diamond cubic Si, Zn<sub>Si</sub>–Ga<sub>Si</sub>, charge 0, spin 1/2, about Cs symmetry, nucleus: Si with 4 Si at 2.35 to 2.36 Å, 2.35 Å from the atom with the most spin, mean of 2 alike by HSE06 (remark: probably depends on the cell's size; the isotropic part lacks core polarization) -> ²⁹Si A-tensor principal component of least magnitude 2.81 MHz, ²⁹Si principal hyperfine coupling constant (intermediate in magnitude) 3.54 MHz, largest-magnitude principal value of the ²⁹Si hyperfine tensor -9.62 MHz
SrHfO<sub>3</sub> perovskite with 2 Sc on Hf sites and 1 oxygen vacancy per 8 f.u., lowest arrangement found, stress-free, space group Pm, pseudocubic axes a ≤ b ≤ c by LDA (remark: not checked against measurements) -> a-axis length 4.022 Å, cell parameter along the b axis 4.029 Å, lattice constant c 4.037 Å, V per formula unit 65.41 Å³, ⟨B–X–B⟩ angle (B = octahedral cation, X = bridging anion) 156.0 degrees, maximum deviation of the cell angles from 90° 0.3 degrees
wurtzite AlN with Gd on 8.33% of the cation sites, (0001) film at -3% biaxial strain, one quasi-random Al44Gd4N48 cell by r2SCAN+rVV10 (remark: not checked against measurements) -> v<sub>L</sub> along c at constant D 10.08 km/s
pre-reaction adduct for gas-phase formation of Si(OCH<sub>3</sub>)<sub>2</sub>(CH<sub>2</sub>CH<sub>2</sub>CH<sub>3</sub>)(OSiH<sub>2</sub>OSiH<sub>2</sub>OH) and CH<sub>3</sub>OH from Si(OCH<sub>3</sub>)<sub>3</sub>(CH<sub>2</sub>CH<sub>2</sub>CH<sub>3</sub>) and HOSiH<sub>2</sub>OSiH<sub>2</sub>OH, singlet; second reactant: a molecular model of a pair of neighbouring silanols; surface modeled: silica by ωB97X-D3(BJ) -> r_H–O (bond formed during the reaction) 1.80 Å, bond order (Mayer) of the H–O bond formed on going from reactants to products 0.04
InGaZnO<sub>4</sub> (P2/m), V<sub>Zn</sub>–V<sub>Zn</sub>, Ga and Zn ordered in rows, charge -1, spin 1/2, about C1 symmetry, nucleus: In with 6 O at 2.08 to 2.27 Å, 4.67 Å from the atom with the most spin by HSE06 (remark: the isotropic part lacks core polarization) -> ¹¹⁵In hyperfine A-tensor eigenvalue with the smallest absolute value -0.27 MHz, indium-115 hyperfine tensor eigenvalue with the second-largest absolute value -1.79 MHz, ¹¹⁵In HFC tensor principal value of greatest magnitude -1.98 MHz
(32-52) twin boundary in Mg-type Hf by PBEsol (remark: not checked against measurements; a lower structure may exist; the work of separation may be too high; may not be converged; may depend on the cell's size; the boundary is a wide layer) -> work of separation, W<sub>sep</sub> 3.46 J/m²
free-standing (001) slab of polar orthorhombic (Pca21) HfO<sub>2</sub> with 6 cation layers, polar axis c, 1×2 cell, with 3 × (OH⁻ added on the positive face and H⁺ added on the negative face) per 52 Å² cell by r2SCAN+rVV10 (remark: not checked against measurements) -> relative energy of the parent bulk polymorph, referenced to bulk monoclinic P21/c 44.8 meV per cation
Ru (P6<sub>3</sub>/mmc), free-standing 0.7 nm thick (10-10) film, 6 atomic layers, both faces Ru-terminated and cut 0.78 Å above the next layer, with 8.7 Cl atoms/nm² adsorbed in an ordered layer on the top face by RPBE on rescaled r2SCAN geometries (remark: functionals differ widely on its moments) -> density of states at the Fermi energy per conductor atom 1.51 states/(eV atom)